Calculations on CsMgPO4 (Pnma) with r2SCAN shifted to the HSE06 gap yield an absorption threshold for vertical transitions at α = 1 μm⁻¹ of 7.79 eV, a calculated E_onset − Eg of 1.50 eV, an absorption threshold for vertical transitions at α = 10 μm⁻¹ of 8.20 eV, a direct optical absorption coefficient α at λ = 589 nm of 0.00 per μm and an ideal solar cell efficiency η (thickness L = 0.5 μm, direct absorption) of 0.0 %.
With r2SCAN+rVV10 shifted to the HSE06 gap, we obtain for Cs2CuCl3 (C2/c) an absorption threshold for vertical transitions at α = 1 μm⁻¹ of 4.49 eV, a calculated E_onset − Eg of 0.14 eV, an absorption threshold for vertical transitions at α = 10 μm⁻¹ of 5.84 eV, a direct optical absorption coefficient α at λ = 589 nm of 0.00 per μm and an ideal solar cell efficiency η (thickness L = 0.5 μm, direct absorption) of 0.0 %.
With r2SCAN shifted to the HSE06 gap, we obtain for In2HfF11 (Ibam) an absorption threshold for vertical transitions at α = 1 μm⁻¹ of 3.10 eV, a calculated E_onset − Eg of 0.11 eV, an absorption threshold for vertical transitions at α = 10 μm⁻¹ of 3.34 eV, a direct optical absorption coefficient α at λ = 589 nm of 0.00 per μm and an ideal solar cell efficiency η (thickness L = 0.5 μm, direct absorption) of 3.2 %.
With r2SCAN+rVV10 shifted to the HSE06 gap, we obtain for KHIBr (Pm) an absorption threshold for vertical transitions at α = 1 μm⁻¹ of 4.99 eV, a calculated E_onset − Eg of 0.16 eV, an absorption threshold for vertical transitions at α = 10 μm⁻¹ of 5.30 eV, a direct optical absorption coefficient α at λ = 589 nm of 0.00 per μm and an ideal solar cell efficiency η (thickness L = 0.5 μm, direct absorption) of 0.0 %.
Calculations on LiNdP4O12 (C2/c) with r2SCAN shifted to the HSE06 gap (remark: 4f levels left out) yield an absorption threshold for vertical transitions at α = 1 μm⁻¹ of 8.33 eV, a calculated E_onset − Eg of 0.21 eV, an absorption threshold for vertical transitions at α = 10 μm⁻¹ of 8.57 eV, a direct optical absorption coefficient α at λ = 589 nm of 0.00 per μm and an ideal solar cell efficiency η (thickness L = 0.5 μm, direct absorption) of 0.0 %.
With r2SCAN+rVV10 shifted to the HSE06 gap, we obtain for BaPb2(BO3)2 (P-3) an absorption threshold for vertical transitions at α = 1 μm⁻¹ of 4.43 eV, a calculated E_onset − Eg of 0.17 eV, an absorption threshold for vertical transitions at α = 10 μm⁻¹ of 4.63 eV, a direct optical absorption coefficient α at λ = 589 nm of 0.00 per μm and an ideal solar cell efficiency η (thickness L = 0.5 μm, direct absorption) of 0.0 %.
With r2SCAN+rVV10 shifted to the HSE06 gap, we obtain for Tl2AsF5 (Cmcm) an absorption threshold for vertical transitions at α = 1 μm⁻¹ of 4.93 eV, a calculated E_onset − Eg of 0.22 eV, an absorption threshold for vertical transitions at α = 10 μm⁻¹ of 5.07 eV, a direct optical absorption coefficient α at λ = 589 nm of 0.00 per μm and an ideal solar cell efficiency η (thickness L = 0.5 μm, direct absorption) of 0.0 %.
Calculations on Rb3NaV2O7 (C2/m) with r2SCAN shifted to the HSE06 gap yield an absorption threshold for vertical transitions at α = 1 μm⁻¹ of 5.16 eV, a calculated E_onset − Eg of 0.09 eV, an absorption threshold for vertical transitions at α = 10 μm⁻¹ of 5.26 eV, a direct optical absorption coefficient α at λ = 589 nm of 0.00 per μm and an ideal solar cell efficiency η (thickness L = 0.5 μm, direct absorption) of 0.0 %.